edgarbaileyite (Hg$_6$Si$_2$O$_7$) | r2SCAN | density: 8.90 g/cm³ | energy above competing phases: -37 meV/atom | cohesive energy: 3.54 eV/atom; vs measured: density = 9.4 g/cm³ (edgarbaileyite, directly measured)
La$_2$Zn$_{17}$ (R$\bar{3}$m) | r2SCAN | density: 7.44 g/cm³ | energy above competing phases: -3 meV/atom | cohesive energy: 2.02 eV/atom | states at Fermi level: 0.21 per eV per atom
K$_3$Nd(PO$_4$)$_2$ (P2$_1$/m) | r²SCAN+rVV10 | density: 3.81 g/cm³ | energy above competing phases: -48 meV/atom; vs measured: density = 3.75 g/cm³ (monoclinic, from lattice constants)
Tl$_4$Si$_5$O$_{12}$ (C2/c) | r2SCAN | density: 5.39 g/cm³ | energy above competing phases: -21 meV/atom | cohesive energy: 5.55 eV/atom
Na$_2$PdS$_2$ (Cmc2$_1$) | r²SCAN+rVV10 | density: 3.70 g/cm³ | energy above competing phases: -21 meV/atom | cohesive energy: 3.56 eV/atom
Ag$_3$ZnIn (P2$_1$3) | r2SCAN | density: 9.42 g/cm³ | energy above competing phases: 53 meV/atom | cohesive energy: 2.50 eV/atom | states at Fermi level: 0.28 per eV per atom
cubic gallium(III) phosphide | r2SCAN | density: 4.13 g/cm³ | energy above competing phases: -459 meV/atom | cohesive energy: 3.64 eV/atom; vs measured: density = 4.13 g/cm³ (zincblende, 300 K), cohesive energy = 3.56 eV per atom
ZrMoGe (Pnma) | r2SCAN | density: 8.23 g/cm³ | energy above competing phases: -32 meV/atom | cohesive energy: 5.71 eV/atom | states at Fermi level: 0.40 per eV per atom
Ag$_4$Bi$_2$O$_5$ (Pnna) | r2SCAN | density: 8.48 g/cm³ | energy above competing phases: 6 meV/atom | cohesive energy: 3.42 eV/atom
Sc$_3$Mg$_4$Al (Im$\bar{3}$m) | r2SCAN | density: 2.42 g/cm³ | energy above competing phases: 156 meV/atom | cohesive energy: 2.83 eV/atom | states at Fermi level: 0.98 per eV per atom
Nb4Ni3 (P6/mmm) | r2SCAN | density: 8.90 g/cm³ | energy above competing phases: 23 meV/atom | cohesive energy: 5.85 eV/atom | states at Fermi level: 0.82 per eV per atom
Co$_3$S$_8$ (R$\bar{3}$) | r2SCAN | density: 4.36 g/cm³ | energy above competing phases: 14 meV/atom | cohesive energy: 3.80 eV/atom | states at Fermi level: 0.18 per eV per atom
β-selenium(IV) oxide | r²SCAN+rVV10 | density: 4.41 g/cm³ | energy above competing phases: -194 meV/atom | cohesive energy: 3.55 eV/atom; vs measured: SeO2 (selenolite, P42/mbc): density = 4.162 g/cm³
Li$_3$LuCl$_6$ (C2) | r2SCAN | density: 3.13 g/cm³ | energy above competing phases: 4 meV/atom | cohesive energy: 3.95 eV/atom
Ag$_3$O (P$\bar{3}$1m) | r2SCAN | density: 9.24 g/cm³ | energy above competing phases: -15 meV/atom | cohesive energy: 2.98 eV/atom | states at Fermi level: 0.14 per eV per atom
CaAs$_2$O$_6$ (P4$_2$/mnm) | r2SCAN | density: 4.99 g/cm³ | cohesive energy: 4.32 eV/atom
Sr$_2$YNbO$_6$ (strontium yttrium niobate) (P2$_1$/c) | r2SCAN | density: 5.34 g/cm³ | energy above competing phases: -34 meV/atom | cohesive energy: 6.51 eV/atom
AlGeO$_3$ (C2/m) | r2SCAN | density: 4.62 g/cm³ | energy above competing phases: 16 meV/atom | cohesive energy: 5.64 eV/atom
Ba$_3$GeO$_5$ (I4/mcm) | r2SCAN | density: 6.02 g/cm³ | energy above competing phases: -9 meV/atom | cohesive energy: 5.42 eV/atom; vs measured: Ba3GeO5 (tetragonal): density = 5.79 g/cm³
MoCr2B4 (Immm) | r2SCAN | density: 6.61 g/cm³ | energy above competing phases: 22 meV/atom | cohesive energy: 5.75 eV/atom | states at Fermi level: 0.33 per eV per atom
Ba$_2$AlV$_2$F$_{11}$ (P3$_2$) | r²SCAN+U | density: 4.57 g/cm³ | energy above competing phases: 44 meV/atom
MgFeAl5 (P4/mmm) | r2SCAN | density: 3.15 g/cm³ | energy above competing phases: 68 meV/atom | cohesive energy: 3.55 eV/atom | states at Fermi level: 0.29 per eV per atom
spinel mercury indium sulfide | r2SCAN | density: 5.66 g/cm³ | energy above competing phases: -27 meV/atom | cohesive energy: 3.08 eV/atom; vs measured: density = 5.815 g/cm³ (spinel, calculated from lattice parameter, X-ray density)
Cd4OS3 (Pmn21) | r2SCAN | density: 5.13 g/cm³ | energy above competing phases: 37 meV/atom | cohesive energy: 2.88 eV/atom
ScRhP (Pnma) | r²SCAN+rVV10 | density: 6.61 g/cm³ | energy above competing phases: -75 meV/atom | cohesive energy: 5.94 eV/atom | states at Fermi level: 0.63 per eV per atom
UHfZr$_2$C$_4$ (R3m) | r2SCAN | density: 9.90 g/cm³ | energy above competing phases: 14 meV/atom | cohesive energy: 7.54 eV/atom | states at Fermi level: 0.38 per eV per atom
TaNi$_7$ (I4/mmm) | r2SCAN | density: 10.89 g/cm³ | energy above competing phases: 46 meV/atom | cohesive energy: 5.19 eV/atom | states at Fermi level: 1.22 per eV per atom
Sc$_3$NiSn$_2$ (Pnma) | r²SCAN+rVV10 | density: 5.70 g/cm³ | energy above competing phases: 43 meV/atom | cohesive energy: 4.76 eV/atom | states at Fermi level: 0.40 per eV per atom
GaCrSe$_3$ (Pnma) | r2SCAN | density: 4.94 g/cm³ | energy above competing phases: -26 meV/atom | cohesive energy: 3.58 eV/atom
Ti$_4$Ni$_2$As$_3$ (Amm2) | r²SCAN+rVV10 | density: 6.91 g/cm³ | energy above competing phases: 21 meV/atom | cohesive energy: 5.18 eV/atom | states at Fermi level: 0.57 per eV per atom
CaPtSi3 (I4mm) | PBEsol | density: 6.11 g/cm³ | energy above competing phases: -33 meV/atom | states at Fermi level: 0.28 per eV per atom
walstromite (BaCa$_2$Si$_3$O$_9$) | r2SCAN | density: 3.71 g/cm³ | energy above competing phases: -8 meV/atom | cohesive energy: 6.33 eV/atom; vs measured: density = 3.73 g/cm³ (walstromite, synthetic, X-ray cell)